Calculated properties

HSE06 on r2SCAN geometries predicts that a Ga atom (bonded to 4 O and 1 H; to 4 O without the defect; 1.75 Å from the defect) at an O vacancy holding two H (charge 0; as two H on metals; the missing O was bonded to 2 Ga and 1 Zn; nearest metals Ga at 1.9 Å, Zn at 2.1 Å, Ga at 2.5 Å, Ga at 3.1 Å and Zn at 3.4 Å) in amorphous InGaZnO4 (remark: such values missed their lab check; a learned potential made the glass; the sign means little, as η is near 1) has a ⁷¹Ga quadrupole coupling C_Q (eQV_zz/h) of 18.4 MHz.